Within r2SCAN, Mn2Co2C (P4/mmm, tetragonal) is found to have a B0 of 149 GPa. ordered IrGe0.5Si0.5 (P21/m, monoclinic) was studied in r2SCAN, where its B0 equals 200 GPa.